With r2SCAN, we obtain for a Ga atom (bonded to 4 O at 1.84 to 1.89 Å) in amorphous gallium zinc oxide with an atomic Ga:Zn ratio of 2:1 (defect-free, melt-quenched sample 6) (remark: such values missed their lab check; a learned potential made the glass) a quadrupole interaction constant C_Q of the ⁷¹Ga nucleus of -14.8 MHz and a quadrupolar asymmetry parameter ηQ of 0.68.